DFT results

According to GGA-PBEsol, GeSb₂SeTe₃ (Imm2, No. 44) (remark: doubtful: it includes the strain energy of another functional's geometry) has an enthalpy of formation of -0.04 eV per atom.
At the PET-OMat-S (machine-learned potential) level, AlAuSe₂ (R3m, No. 160) shows an enthalpy of formation of -0.37 eV per atom.
At the LDA level, Fe₃LaSi₂ (P6/mmm, No. 191) (spins ferromagnetic) (remark: doubtful: it includes the strain energy of another functional's geometry) shows an enthalpy of formation of -0.48 eV per atom.
According to PET-OMAD-S (machine-learned potential), AgAuS (Pnma) has an enthalpy of formation of 0.07 eV per atom.
According to LAK, ordered PtS₀.₇₅SeTe₀.₂₅ (Cm, No. 8) (remark: doubtful: it includes the strain energy of another functional's geometry) has an enthalpy of formation of -0.28 eV per atom.
At the r²SCAN level, Ti₃Se₄ (C2/m, No. 12) shows an enthalpy of formation of -1.36 eV per atom.
At the GGA-PBEsol level, Li₂KAsO₄ (I4̄2m, No. 121) shows an enthalpy of formation of -1.87 eV per atom.
At the GGA-PBEsol level, AlIn₂P₂As (Cm, No. 8) shows an enthalpy of formation of -0.30 eV per atom.
According to GGA-PBEsol, Cu₃TaTi₂ (P3m1, No. 156) (remark: doubtful: it includes the strain energy of another functional's geometry) has an enthalpy of formation of 0.17 eV per atom.
At the GGA-PBEsol level, Ti₂SnMnO₆ (R3, No. 146) shows an enthalpy of formation of -2.36 eV per atom.
According to LDA, ordered Ta₀.₅Nb₀.₅SSe (P3m1, No. 156) (remark: doubtful: it includes the strain energy of another functional's geometry) has an enthalpy of formation of -1.09 eV per atom.
At the GGA-PBEsol level, ordered In₀.₁₂₅Ga₀.₆₂₅Al₀.₂₅Sb (Cm, No. 8) shows an enthalpy of formation of -0.09 eV per atom.
According to r²SCAN, Ti2MoPtSi4 (Pm) has an enthalpy of formation of -0.46 eV per atom.
At the MACE-MPA-0 (machine-learned potential) level, Mg₃Si₂GeAs₆ (P31m, No. 157) shows an enthalpy of formation of -0.18 eV per atom.
At the GGA-PBEsol level, Nb4TaN5 (I4/mmm) shows an enthalpy of formation of -1.15 eV per atom.
At the PET-MAD-S 1.6 (machine-learned potential) level, SbVC₂ (P6₃mc, No. 186) shows an enthalpy of formation of 0.70 eV per atom.